monoclinic hafnium oxide, complex of a Ti atom occupying a Hf lattice site and a Lu atom occupying a Hf lattice site, charge +2, spin 3/2, about C1 symmetry, nucleus: O with 2 Hf at 2.17 to 2.19 Å, 1 Ti at 2.21 Å and 2 O at 2.47 to 2.48 Å, 2.47 Å from the atom with the most spin; r2SCAN on HSE06 geometries; ¹⁷O quadrupole coupling constant -11.3 MHz; Voronoi spin population of the atom 0.683 electrons